| crystal | case | functional | remark | result |
|---|---|---|---|---|
| cyclo[C(CH₂)CHCHCHCH]* + O* → cyclo[C(CH)CHCHCHCH]* + OH* on Rh(100) | - | optB88-vdW//rev-vdW-DF2 | not checked against measurements | ΔE_rxn (species adsorbed separately) 0.33 eV |
| AlClI₃* → AlClI₂* + I* on D0₂₃-ZrAl₃(110), Al-terminated | - | rev-vdW-DF2 | this method puts whole depositions too far uphill | ΔE_rxn (species adsorbed separately) -1.31 eV |
| the reaction HfH(cyclo[CCHCHCHCH])CpCl* → HfHCpCl* + cyclo[CCHCHCHCH]* on Hf/N-terminated HfN(100) | - | RPBE//rev-vdW-DF2 | this method puts whole depositions too far uphill | ΔE_rxn (species adsorbed separately) 0.56 eV |
| reaction Mo(cyclo[CCHCHCHCH])(Cp)* → Mo(Cp)* + cyclo[CCHCHCHCH]* on Mo/N-terminated β-Mo2N(001) | - | rev-vdW-DF2 | this method puts whole depositions too far uphill; an adsorbate's ring lies on the surface, and has nearly left its metal | ΔE_rxn (species adsorbed separately) 0.40 eV |
| glassy GaF₃ | ligand transfer F* + Hacac → acac* + HF, which hands acac to a top Ga atom (originally bonded to 5 F), 1.39 nm² cell | RPBE//r2SCAN+rVV10 | not checked against measurements; one site of one small amorphous model; other bonds change too | reaction energy from the separated reactants to the adsorbed products, before desorption -0.09 eV |
| MoO₂I(a) → MoO₂(a) + I(a) on the Si-terminated (110) face of Mo₅Si₃ | - | r2SCAN+rVV10//rev-vdW-DF2 | this method puts whole depositions too far uphill | ΔE_rxn (species adsorbed separately) 0.18 eV |
| the reaction Al(N(CH3)2)2* → Al(N(CH3)2)* + N(CH3)2* on Al-terminated NiAl(100) | - | RPBE//rev-vdW-DF2 | this method puts whole depositions too far uphill | ΔE_rxn (species adsorbed separately) -0.14 eV |
| α-AlF3(01-12) with one added AlF3 unit | ligand transfer F* + Zn(acac)2 → acac* + ZnF(acac), which hands acac to the added Al atom (originally bonded to 5 F), 1.92 nm² cell | rev-vdW-DF2//r2SCAN+rVV10 | not checked against measurements; the product has a lower form | reaction energy from the most strongly bound state found to the separated products 2.56 eV |
| step Al(CH₃)₂I* → Al(CH₃)I* + CH₃* on the (001) surface of η2-CuAl (b < c < a) with Al/Cu termination | - | RPBE//rev-vdW-DF2 | this method puts whole depositions too far uphill | ΔE_rxn (species adsorbed separately) -0.20 eV |
| amorphous Ta3N5 | reaction Ta-N + CH3OH → Ta-OCH3 + H-N of one molecule with one Ta-N bond, at one 1.91 Å bond picked for a low product, with the attacked Ta bonded to 6 N, and the leaving N to 3 Ta at angles of 95° and 112° to the bond | r2SCAN on r2SCAN+rVV10 geometries | the same calculation in r2SCAN+rVV10 missed its lab check on reaction energies; a learned potential made the glass; other bonds change too; the search is unsure in glasses with a metal; the molecule falls apart with no barrier; the attacked bond doesn't fully break | energy of reaction from the separated gas molecule and glass, negative when energetically favored 0.54 eV |
| I loss from SiH₂I₂* to give SiH₂I* and I* on the Si-terminated (111) facet of NiSi₂ already carrying 8.7 Cl adatoms per nm² | 1.15 nm² cell | r2SCAN+rVV10//rev-vdW-DF2 | not checked against measurements; the surface itself rearranges; the layer rearranges into a higher form than its reference, and a lower one may exist; an adsorbed state may be short-lived | ΔE_rxn (species adsorbed separately) 1.64 eV |
| N₂O* → NO* + N* on acac-precovered Ru(0001) (2.5 acac/nm²) | 1.59 nm² cell, acac: acetylacetonate | RPBE//rev-vdW-DF2 | not checked against measurements | ΔE_rxn (species adsorbed separately) -1.96 eV |
| reaction SiH3CH3* → SiH2CH3* + H* on Si-terminated PtSi(011) (axes b < a < c) precovered with 3.8 CH2CHCH2 per nm² | 1.58 nm² cell | rev-vdW-DF2 | not checked against measurements | ΔE_rxn (species adsorbed separately) -0.41 eV |
| reaction Ti(CH3)2(Cp)* → Ti(CH3)(Cp)* + CH3* on Si/Ti-terminated Ti5Si3(0001) | - | RPBE//rev-vdW-DF2 | this method puts whole depositions too far uphill; the program warned about an electronic state | ΔE_rxn (species adsorbed separately) -0.77 eV |
| H₂* → 2 H* on aluminum-terminated RuAl(100) precovered with 22.3 oxygen atoms per square nanometre | 1.07 nm² cell | r2SCAN+rVV10//rev-vdW-DF2 | not checked against measurements; the surface itself rearranges; may include a further rebuilding of the surface | ΔE_rxn (species adsorbed separately) -0.23 eV |
| Si(100)-(2×1), with one F on each dimer atom | etch step (*Ge)2(*GeF)SiF + F(g) → (*Ge)(*GeF)SiF2 + *Ge• (F• breaking the Si-Ge back bond, from the Si side; Ge in place of three of the site's Si neighbours), 1.18 nm² cell | HSE06-D3(BJ)//r2SCAN+rVV10 | not checked against measurements; its electronic state is in doubt | reaction energy referenced to the separated reactants -3.63 eV |